Crystal, Symmetry, System, Theory, Remark, WF [eV], measured
Ti2PtAu intermetallic, P4/mmm, "(1 1 0) face, slab thickness = 8.0 Å", PBE, -, 4.11, -
Ta4V intermetallic, Fmmm, "(0 1 0) face, slab thickness = 4.6 Å", PBE, -, 4.12, -
RuCuAl4 intermetallic, R-3m, "(11-20) face, slab thickness = 8.2 Å", PBE, -, 4.47, -
KBiS2 (potassium bismuth sulfide), R-3m, "(10-10) face, slab thickness = 6.0 Å", PBE+D3, -, 2.68, -
ordered CoGe0.5Si0.5, P2_1, "(0 0 1) face, slab thickness = 17.8 Å", LDA, -, 4.82, -
PtPdGeSi, Pmn21, "(100) surface, 5.4 Å film", PBE, -, 4.59, -
CuZnS4, P21/c, "(001) surface, 11.9 Å film", PBE, -, 5.17, -
PbSi2Ge3, Imm2, "(0 1 0) face, slab thickness = 6.1 Å", AM05, -, 5.22, -
ScInGaN3 (scandium indium gallium nitride), P3m1, "(11-20) face, slab thickness = 7.9 Å", PBEsol, -, 4.34, -
TiCrP (titanium chromium phosphide), P-62m, "(10-10) face, slab thickness = 22.2 Å", r2SCAN, doubtful, 3.96, -
Ni2Au3Al3 intermetallic, P4mm, "(1 1 0) face, slab thickness = 11.5 Å", PBE, -, 4.53, -
NiFe intermetallic, C2/m, "(1 0 0) face, slab thickness = 4.1 Å", PBE, -, 4.74, -
Hf2TiC3 (hafnium titanium carbide), Immm, "(0 1 0) face, slab thickness = 4.5 Å", r2SCAN, doubtful, 3.08, -
HfVGe (hafnium vanadium germanide), I4/mmm, "(0 0 1) face, slab thickness = 21.6 Å", LDA, -, 3.48, -
fluorite-type PtGa2, -, "(1 1 0) face, slab thickness = 8.4 Å", PBEsol, -, 4.60, -
ZrNi4As2 (zirconium nickel arsenide), P4_2/mnm, "(0 0 1) face, slab thickness = 3.7 Å", PBEsol, -, 4.63, -
1T-FeCl2, P-3m1, "freestanding sheet, 2L", LDA, -, 5.35, -
MgFeF4 (magnesium iron fluoride), -, "(100) slab, approximately 10 Å in thickness, {110}-oriented in the parent tetragonal frame, bromine in place of the outermost fluorine", r2SCAN, doubtful, 5.18, -
TiPdAlAs (titanium palladium aluminum arsenide), Pmn2_1, "(1 0 0) face, slab thickness = 9.0 Å", LDA, -, 4.40, -
B20 MnSi, -, "(0 0 1) face, slab thickness = 6.7 Å", PBE, -, 4.28, -
TiMoGeSi3, C2, "(1 0 0) face, slab thickness = 4.1 Å", PBEsol, -, 4.67, -
fcc Rh, -, "(0 0 1) face, slab thickness = 9.5 Å", PBE, -, 5.11, Rh (Fm-3m): work function 4.98 eV (thermionic emission)
LiFeP (lithium iron phosphide), P4/nmm, "(1 0 0) face, slab thickness = 3.6 Å", PBEsol, doubtful, 4.04, -
B2 FeCo, Pm-3m, "(110) surface, 5.9 Å film", PBEsol, -, 4.98, -